Simulation summary

Sr4Au3Al (Pmm2) by r2SCAN -> mean Bader basin volume (Sr) 22.3 Å³, mean Bader basin volume (Au) 40.6 Å³, mean Bader basin volume (Al) 32.6 Å³
La2Rh4GeSb3 (P-4m2) by r2SCAN -> electrons per atom (filled shells, La 5d) 2.2, band centre from the Fermi level (filled shells, La 5d) -2.46 eV, electrons per atom (filled shells, La 4f) 0.2, band centre from the Fermi level (filled shells, La 4f) -1.83 eV, electrons per atom (filled shells, Rh 4d) 8.4, band centre from the Fermi level (filled shells, Rh 4d) -2.67 eV
SrSnTe2 (R-3m) by HSE06 -> theoretical band gap 1.66 eV
La4Ni2Zn3 (C2/m) by r2SCAN -> electrons per atom (filled shells, Zn 3d) 9.9, band centre from the Fermi level (filled shells, Zn 3d) -7.20 eV
Zr4TiCu (P4/mmm) by r2SCAN -> shear modulus 34.0 GPa, Young's modulus 91.4 GPa, Poisson ratio 0.34, density 6.43 g/cm³, hydrostatic bulk modulus 97.2 GPa, universal anisotropy index 2.4
Hf5ZrN5 (C2/m) by r2SCAN -> volume 12.7 Å³ per atom
RaGdCuSe3 (Cmcm) by r2SCAN+rVV10 shifted to the HSE06 gap -> refractive index at 589 nm (along a) 2.78, refractive index at 589 nm (along b) 2.67, refractive index at 589 nm (along c) 2.80
Ba3Mg8Ag3 (Immm) by r2SCAN -> volume 29.3 Å³ per atom
Hf3Zr3PtBi2 (P-62m) by r2SCAN -> interband ε2 (0.5 eV) 38, interband ε2 (0.75 eV) 31, interband ε2 (1 eV) 27, interband ε2 (1.25 eV) 29, interband ε2 (1.5 eV) 30, interband ε2 (2 eV) 21
Cs3Pb4Cl12 (Im-3) by r2SCAN+rVV10 -> mean Bader basin volume (Cs) 40.6 Å³, mean Bader basin volume (Pb) 22.2 Å³, mean Bader basin volume (Cl) 34.6 Å³
TiVCoAl (F-43m) by r2SCAN -> electron density of states mass 9.2 m_e, effective density of conduction states at 300 K 7e+20 per cm³, distance to the next conduction band of its spin 0.00 eV, distance to the conduction bottom of the other spin 0.03 eV, hole mass 0.89 m_e, hole density of states mass 1.1 m_e
Co7O2(AsO6)(AsO4) (Imma) by r2SCAN+U shifted to the HSE06 gap -> onset of direct absorption at 1 per μm 3.82 eV, theoretical onset above band gap 0.88 eV, onset of direct absorption at 10 per μm 4.34 eV, direct absorption at 589 nm 0.00 per μm, efficiency of an ideal solar cell 0.5 μm thick by direct absorption 0.8 %
Mn4SbSe8 (R-3m) by r2SCAN -> resistivity times mean free path along worst axis 72.1 ×10⁻¹⁶ Ω m², spin polarisation of current 100 %
Pt3Bi2Te2 (C2/m) by r2SCAN -> states at the Fermi level 0.51 per eV per atom
V4O7F5 (P1) by r2SCAN+U -> Neel temperature 6.2 K, mean field temperature 32 K, Curie Weiss temperature -28 K, magnon bandwidth 18 meV, fastest magnon speed 13 km/s
U2Mo (Fmmm) by r2SCAN -> field gradient Vzz (Mo) 7.31 ×10²¹ V/m², field gradient's asymmetry (Mo) 0.17, quadrupole coupling size (Mo) 3.89 MHz, highest NQR line (Mo) 1.16 MHz
La4SbAs2Te (P2/m) by r2SCAN+rVV10 -> elastic constant (C46) 20.7 GPa
Ba3Rh2WO9 (P6_3/mmc) by r2SCAN -> electrons per atom (filled shells, O 2p) 5.0, band centre from the valence band top (filled shells, O 2p) -3.93 eV
Zr(HPO4)2·H2O (P21/c) by r2SCAN+rVV10 -> gap slope with pressure -0.3 meV/GPa, theoretical gap slope with log volume 0.01 eV, theoretical least direct gap slope with log volume -0.27 eV, hydrostatic bulk modulus 23.8 GPa
Ni4SnAs3 (Imm2) by r2SCAN -> bulk modulus 143 GPa
La3Sc2Sn3 (P6_3/mcm) by r2SCAN -> sizes of spin moments (with spin-orbit coupling, La) 0.18 μB, sizes of spin moments (with spin-orbit coupling, Sc) 0.43 μB, net spin moment (with spin-orbit coupling) 2.76 μB per formula unit
K2AgIrCl6 (R-3) by r2SCAN+rVV10 -> nearest neighbours (Ir–Cl) 2.36 Å, nearest neighbours (Ag–Cl) 2.67 Å, nearest neighbours (K–Cl) 3.10 Å
RbYPuCl6 (P-31c) by HSE06 -> theoretical least direct gap 1.78 eV
Ra2Cr2OSe2F2 (I4/mmm) by r2SCAN -> net magnetic moment 0.00 μB per atom